Simulation summary

1. Ti₆W₃Co₂Ni (Cmmm, #65): DFT-LDA (remark: doubtful: it includes the strain energy of another functional's geometry) mixing enthalpy with respect to P4/mmm Ti₂WCo and P4/mmm Ti₂WNi -8.568 meV per atom